First-principles data

At the r2SCAN meta-GGA level, the lanthanum magnesium aluminum oxide La2MgAlO6 in R-3, No. 148 shows a worst-axis resistivity scaling figure of merit ρ0 × λ of 51.0 ×10⁻¹⁶ Ω m² and a transport spin polarization Pt of -100 %.
According to r2SCAN meta-GGA, ZrVFe intermetallic in Amm2, No. 38 has a worst-axis resistivity scaling figure of merit ρ0 × λ of 21.5 ×10⁻¹⁶ Ω m² and a transport spin polarization Pt of -34 %.
At the r2SCAN meta-GGA level, Y2RhPt in Pmc21 shows a worst-axis resistivity scaling figure of merit ρ0 × λ of 22.9 ×10⁻¹⁶ Ω m².
According to r2SCAN meta-GGA, Mn3Rh4Cu intermetallic in Pmmm, No. 47 has a worst-axis resistivity scaling figure of merit ρ0 × λ of 62.0 ×10⁻¹⁶ Ω m².
According to r2SCAN meta-GGA, Au3In2Sn2 intermetallic in C2/m, No. 12 has a worst-axis resistivity scaling figure of merit ρ0 × λ of 18.8 ×10⁻¹⁶ Ω m².
According to r2SCAN meta-GGA, Ba2Au3Al5 in Ibam has a worst-axis resistivity scaling figure of merit ρ0 × λ of 24.9 ×10⁻¹⁶ Ω m².
According to r2SCAN meta-GGA, Au5In2Al intermetallic in Cm, No. 8 has a worst-axis resistivity scaling figure of merit ρ0 × λ of 16.2 ×10⁻¹⁶ Ω m².
At the r2SCAN meta-GGA level, CaPtGa in P63/mmc shows a worst-axis resistivity scaling figure of merit ρ0 × λ of 14.4 ×10⁻¹⁶ Ω m².
At the r2SCAN meta-GGA level, Er3Cu4Sn4 intermetallic in C2/m, No. 12 shows a worst-axis resistivity scaling figure of merit ρ0 × λ of 48.4 ×10⁻¹⁶ Ω m².
At the r2SCAN meta-GGA level, IrZnIn2 in P63/mmc shows a worst-axis resistivity scaling figure of merit ρ0 × λ of 34.3 ×10⁻¹⁶ Ω m².
At the r2SCAN meta-GGA level, NiZnGa intermetallic in Amm2, No. 38 shows a worst-axis resistivity scaling figure of merit ρ0 × λ of 13.3 ×10⁻¹⁶ Ω m².
According to r2SCAN meta-GGA, Ni3BAs in C2/m, No. 12 has a worst-axis resistivity scaling figure of merit ρ0 × λ of 21.9 ×10⁻¹⁶ Ω m².